First-principles data

With GLLB-SC, we obtain for anatase TiO2 in I41/amd (+3.38% shear strain between [001] and [100]) a directional harmonic mean hole mass ⟨1/mh*⟩⁻¹ of 1.754 m0. Experiment gives unstrained TiO2 (anatase, I41/amd) a hole mass of 0.8 m_e (298 K).

With HLE17, we obtain for trifluorophosphine sulfide in Pmn2₁, #31 a directional harmonic mean hole mass ⟨1/mh*⟩⁻¹ of 3.216 m0.

With r²SCAN-L, we obtain for Sr₃Ti₂O₇ in Imm2, #44 (same cell size and shape as Ca₃Ti₂O₇) a directional harmonic mean hole mass ⟨1/mh*⟩⁻¹ of 1.414 m0.

Calculations on Ba2In2O5 in C2/m with vdW-DF2 (remark: doubtful) yield a directional harmonic mean hole mass ⟨1/mh*⟩⁻¹ of 1.170 m0.

Calculations on chlorothiazide form I (C₇H₆ClN₃O₄S₂) (under biaxial strain of +1% in the (001) plane) with r²SCAN+D3(BJ) (remark: doubtful) yield a directional harmonic mean hole mass ⟨1/mh*⟩⁻¹ of 5.503 m0.

Calculations on NiAs-type baria (under biaxial strain of -3% in the (10-10) plane) with r2SCAN meta-GGA (remark: doubtful: two programs disagree under PBEsol) yield a directional harmonic mean hole mass ⟨1/mh*⟩⁻¹ of 0.951 m0.

Calculations on KZn2BO3F2 in R32 with DFT (PBEsol) yield a directional harmonic mean hole mass ⟨1/mh*⟩⁻¹ of 2.003 m0, a Voigt–Reuss–Hill shear modulus of 13.29 GPa, a Young's modulus E in the Hill approximation of 33.37 GPa, an elastic tensor component C11 of 100.6 GPa and an elastic tensor component C12 of 50.63 GPa.

Calculations on W2N3Cl3 in Pm with r²SCAN+rVV10 (remark: doubtful) yield a directional harmonic mean hole mass ⟨1/mh*⟩⁻¹ of 0.795 m0.

Calculations on Sr₃CaCd₄O₈ in Pm, #6 with DFT (PBEsol) yield a directional harmonic mean hole mass ⟨1/mh*⟩⁻¹ of 1.375 m0.

With r2SCAN meta-GGA, we obtain for wadsleyite (dimagnesium silicate) in Imma, #74 (under biaxial strain of +3.6% in the (001) plane) (remark: doubtful: two programs disagree under PBEsol) a directional harmonic mean hole mass ⟨1/mh*⟩⁻¹ of 2.273 m0.

Calculations on C2N2O6S2 in C2/c with r²SCAN+D3(BJ)-ATM (remark: doubtful) yield a directional harmonic mean hole mass ⟨1/mh*⟩⁻¹ of 7.060 m0.

Calculations on Cs2ZnSi in Cmcm (-3% biaxial strain in the (001) plane, other dimensions held) with BEEF-vdW yield a directional harmonic mean hole mass ⟨1/mh*⟩⁻¹ of 0.572 m0, an energy relative to the unstrained structure of 7.682 meV atom⁻¹ and a direction-averaged in-plane stress σip (positive for tension) of -1.011 GPa.

Calculations on Cs₄Pd₂Te₃Se in Cmc2₁, #36 (ordered Cm structure with 50% unlike-atom pairs) with optB88-vdW yield a directional harmonic mean hole mass ⟨1/mh*⟩⁻¹ of 1.796 m0.

With SCAN, we obtain for K₂MgCl₂Br₂ in I4/mmm, #139 a directional harmonic mean hole mass ⟨1/mh*⟩⁻¹ of 1.769 m0.

Calculations on C4Cl3CoO4Si in R3 (at 3 GPa) with r²SCAN+D3(BJ) (remark: doubtful) yield a directional harmonic mean hole mass ⟨1/mh*⟩⁻¹ of 6.519 m0.

With r2SCAN meta-GGA, we obtain for Pb₂HfZrO₆ in P4/mmm, #123 (same cell size and shape as Pb₂HfTiO₆) a directional harmonic mean hole mass ⟨1/mh*⟩⁻¹ of 0.446 m0.